Calculations on an antimony-for-tellurium substitution (SbTe) in CdMg$_{3}$Te$_{4}$ (P$\bar{4}$3m, #215) (ordered alloy, chemical potentials referenced to the elemental phases) with rev-vdW-DF2 with HSE06 band edges (remark: not checked against measurements) yield a formation energy with Fermi level in mid gap of 1.86 eV and a most stable charge with Fermi level in mid gap of -1 e.
With r2SCAN with HSE06 band edges, we obtain for a cadmium-for-gallium substitution (CdGa) in zinc-blende GaP (F$\bar{4}$3m, #216) (atoms exchanged with reservoirs of the pure elements) (remark: not checked against measurements) a formation energy with Fermi level in mid gap of 1.04 eV and a most stable charge with Fermi level in mid gap of -1 e.
With r2SCAN+rVV10 with HSE06 band edges, we obtain for the platinum interstitial (Pt$_{i}$) in galena (PbS) (atoms exchanged with reservoirs of the pure elements) (remark: a lower state may be missing; not checked against measurements) a formation energy with Fermi level in mid gap of 1.22 eV and a most stable charge with Fermi level in mid gap of 0.00 e.
Calculations on interstitial P in PbZrO3 (Pbam) (with the pure elements as reservoirs) with rev-vdW-DF2 with HSE06 band edges (remark: a lower state may be missing; not checked against measurements) yield a formation energy with Fermi level in mid gap of 1.65 eV and a most stable charge with Fermi level in mid gap of 3 e.
With r2SCAN with HSE06 band edges, we obtain for a bismuth-for-phosphorus substitution (BiP) in AlGa$_{3}$P$_{4}$ (P$\bar{4}$3m, #215) (ordered alloy, chemical potentials referenced to the elemental phases) (remark: not checked against measurements) a formation energy with Fermi level in mid gap of 1.99 eV and a most stable charge with Fermi level in mid gap of 0.00 e.
With r2SCAN with HSE06 band edges, we obtain for a cerium-for-titanium substitution (CeTi) in tetragonal BaO$_{3}$Ti (atoms exchanged with reservoirs of the pure elements) (remark: the perfect host is probably unstable at 0 K; not checked against measurements) a formation energy with Fermi level in mid gap of 0.63 eV and a most stable charge with Fermi level in mid gap of 0.00 e.
With r2SCAN with HSE06 band edges, we obtain for a lead-for-boron substitution (PbB) in BN (F$\bar{4}$3m, #216) (atoms exchanged with reservoirs of the pure elements) (remark: not converged with the cell's size; not checked against measurements) a formation energy with Fermi level in mid gap of 14.63 eV and a most stable charge with Fermi level in mid gap of 1 e.
Calculations on a lanthanum-for-germanium substitution (LaGe) in rutile GeO$_{2}$ (P4$_{2}$/mnm, #136) (atoms exchanged with reservoirs of the pure elements) with HSE06 (remark: a hybrid suits this metal reservoir poorly; not checked against measurements) yield a formation energy with Fermi level in mid gap of 0.77 eV, a most stable charge with Fermi level in mid gap of -1 e, a formation energy with Fermi level at valence band top (charge 0) of 1.89 eV and a formation energy with Fermi level at valence band top (charge -1) of 2.65 eV.
Calculations on interstitial K in stibnite Sb2S3 (Pnma) (with the pure elements as reservoirs) with r2SCAN+rVV10 with HSE06 band edges (remark: a lower state may be missing; not converged with the cell's size; not checked against measurements) yield a formation energy with Fermi level in mid gap of -1.16 eV and a most stable charge with Fermi level in mid gap of 1 e.
Calculations on a palladium-for-aluminum substitution (PdAl) in AlGaSb$_{2}$ (P$\bar{4}$m2, #115) (ordered alloy, chemical potentials referenced to the elemental phases) with rev-vdW-DF2 with HSE06 band edges (remark: not checked against measurements) yield a formation energy with Fermi level in mid gap of 1.37 eV and a most stable charge with Fermi level in mid gap of -1 e.
Calculations on a magnesium-for-lead substitution (MgPb) in rock-salt PbSe (Fm$\bar{3}$m, #225) (atoms exchanged with reservoirs of the pure elements) with HSE06 (remark: not checked against measurements) yield a formation energy with Fermi level in mid gap of -1.27 eV, a most stable charge with Fermi level in mid gap of 0.00 e and a formation energy with Fermi level at valence band top (charge 0) of -1.27 eV.
With r2SCAN with HSE06 band edges, we obtain for a strontium-for-aluminum substitution (SrAl) in Al$_{3}$N$_{4}$Y (Cm, #8) (ordered alloy, Wyckoff position 2a, coordinated by 4 N at an average distance of 1.96 Å, chemical potentials referenced to the elemental phases) (remark: a lower state may be missing; not converged with the cell's size; not checked against measurements) a formation energy with Fermi level in mid gap of 2.14 eV and a most stable charge with Fermi level in mid gap of -1 e.
Calculations on Ir on Te's site in alpha-TeO2 (P41212) (with the pure elements as reservoirs) with r2SCAN with HSE06 band edges (remark: not checked against measurements) yield a formation energy with Fermi level in mid gap of 3.06 eV and a most stable charge with Fermi level in mid gap of -1 e.
Calculations on a strontium-for-gallium substitution (SrGa) in zinc-blende GaSb (F$\bar{4}$3m, #216) (atoms exchanged with reservoirs of the pure elements) with r2SCAN+rVV10 with HSE06 band edges (remark: an unsure finite-size correction; not converged with the cell's size; not checked against measurements) yield a formation energy with Fermi level in mid gap of 0.63 eV and a most stable charge with Fermi level in mid gap of -1 e.
Calculations on an iridium-for-tin substitution (IrSn) in O$_{4}$SnZn$_{2}$ (P4$_{1}$22, #91) (atoms exchanged with reservoirs of the pure elements) with r2SCAN with HSE06 band edges (remark: not checked against measurements) yield a formation energy with Fermi level in mid gap of 3.16 eV and a most stable charge with Fermi level in mid gap of 1 e.
With HSE06, we obtain for a tantalum-for-aluminum substitution (TaAl) in AlInP$_{2}$ (P$\bar{4}$m2, #115) (atoms exchanged with reservoirs of the pure elements) (remark: a hybrid suits this metal reservoir poorly; not checked against measurements) a formation energy with Fermi level in mid gap of 2.32 eV, a most stable charge with Fermi level in mid gap of 0.00 e, a formation energy with Fermi level at valence band top (charge +2) of 0.72 eV, a formation energy with Fermi level at valence band top (charge +1) of 1.22 eV, a formation energy with Fermi level at valence band top (charge 0) of 2.32 eV and a formation energy with Fermi level at valence band top (charge -1) of 4.51 eV.
Calculations on P on Al's site in Ga7AlAs8 (F-43m) (an ordered alloy, with the pure elements as reservoirs) with r2SCAN with HSE06 band edges (remark: not checked against measurements) yield a formation energy with Fermi level in mid gap of 3.05 eV and a most stable charge with Fermi level in mid gap of 1 e.
Calculations on Ca on Al's site in GaAl3P4 (P-43m) (an ordered alloy, with the pure elements as reservoirs) with HSE06 (remark: not checked against measurements) yield a formation energy with Fermi level in mid gap of 1.30 eV, a most stable charge with Fermi level in mid gap of -1 e and a formation energy with Fermi level at valence band top (charge -1) of 2.45 eV.
Calculations on a rhenium-for-yttrium substitution (ReY) in yttrium aluminum garnet (Al$_{5}$O$_{12}$Y$_{3}$) (atoms exchanged with reservoirs of the pure elements) with r2SCAN with HSE06 band edges (remark: not checked against measurements) yield a formation energy with Fermi level in mid gap of 9.05 eV and a most stable charge with Fermi level in mid gap of 1 e.
With HSE06, we obtain for F on Te's site in 2H-MoTe2 (P63/mmc) (with the pure elements as reservoirs) (remark: not checked against measurements) a formation energy with Fermi level in mid gap of -0.83 eV, a most stable charge with Fermi level in mid gap of 0.00 e, a formation energy with Fermi level at valence band top (charge +1) of -1.34 eV and a formation energy with Fermi level at valence band top (charge 0) of -0.83 eV.
Calculations on a bismuth-for-dysprosium substitution (BiDy) in Dy$_{2}$O$_{3}$ (Ia$\bar{3}$, #206) (substitutional 8a site bonded to 6 O, mean bond length at the site 2.28 Å, atoms exchanged with the pure elemental phases) with rev-vdW-DF2 with HSE06 band edges (remark: the guest's 4f shell is frozen; not checked against measurements) yield a formation energy with Fermi level in mid gap of 5.99 eV and a most stable charge with Fermi level in mid gap of 0.00 e.
Calculations on a calcium-for-aluminum substitution (CaAl) in rhombohedral perovskite AlLaO$_{3}$ (atoms exchanged with reservoirs of the pure elements) with r2SCAN with HSE06 band edges (remark: not checked against measurements) yield a formation energy with Fermi level in mid gap of 3.83 eV and a most stable charge with Fermi level in mid gap of -1 e.
With HSE06, we obtain for the ruthenium interstitial (Ru$_{i}$) in Al$_{8}$As$_{7}$Sb (F$\bar{4}$3m, #216) (ordered alloy, chemical potentials referenced to the elemental phases) (remark: a lower state may be missing; a hybrid suits this metal reservoir poorly; not checked against measurements) a formation energy with Fermi level in mid gap of 1.64 eV, a most stable charge with Fermi level in mid gap of 0.00 e, a formation energy with Fermi level at valence band top (charge +2) of 0.52 eV, a formation energy with Fermi level at valence band top (charge +1) of 0.83 eV and a formation energy with Fermi level at valence band top (charge 0) of 1.64 eV.
Calculations on an indium-for-zinc substitution (InZn) in MgO$_{2}$Zn (Pmc2$_{1}$, #26) (ordered alloy, chemical potentials referenced to the elemental phases) with HSE06 (remark: a lower state may be missing; not checked against measurements) yield a formation energy with Fermi level in mid gap of -0.15 eV, a most stable charge with Fermi level in mid gap of 1 e and a formation energy with Fermi level at valence band top (charge +1) of -2.09 eV.